Computed values

We ran HISS on TaZrCrMo3 [R3m, No. 160] (remark: without LO-TO splitting) and found that its maximum zone-center phonon frequency (no LO-TO splitting) is 359 cm⁻¹.
We ran SevenNet-l3i5 (machine-learned potential) on Sr2SiF8 [C2/m, No. 12] (+2% uniaxial strain along [001]) (remark: without LO-TO splitting) and found that its maximum zone-center phonon frequency (no LO-TO splitting) is 784 cm⁻¹.
When Mg2AgInSe4 [I-42m] is calculated with PBEsol (remark: without LO-TO splitting), the maximum zone-center phonon frequency (no LO-TO splitting) is 276 cm⁻¹.
We ran HSE06 on TiMo6 [R-3m, No. 166] (remark: without LO-TO splitting) and found that its maximum zone-center phonon frequency (no LO-TO splitting) is 294 cm⁻¹.